Computed values

vdW-DF-cx gives La2Ge2Te7 in C2/m (remark: doubtful: it includes the strain energy of another functional's geometry) a formation energy from the elements of -0.47 eV/atom. BLYP gives Ni2Al in I4/mcm (remark: doubtful: it includes the strain energy of another functional's geometry) a formation energy from the elements of -0.24 eV/atom. TASK gives Co6PtGe4 in P3m1 (-1.5% biaxial strain in the (0001) plane) a net magnetization of 0.59 μ_B/atom. PBEsol+DMFT predicts that Cu2CoI4 in Fmm2 (+2.25% equibiaxial strain in (001), other strain components zero) has a calculated bandgap energy of 2.65 eV.